Computed values

## B3N2As (I-4m2), -0.8% biaxial strain in the (001) plane
PET-MAD-S 1.6 (machine-learned potential) results
strain energy: 1.217 meV/atom
direction-averaged in-plane stress σ_ip (positive for tension): -3.008 GPa

## TiMoN (I41md)
r2SCAN meta-GGA results
cell volume per atom: 12 Å³/atom

## AlBP₂ (P3m1)
DFT (PBE) results
effective mass of electrons: 0.29 m_0

## VFe₂Cd (Fm3̄m)
r2SCAN meta-GGA results
remark: doubtful
net magnetization: 0.9 μB per atom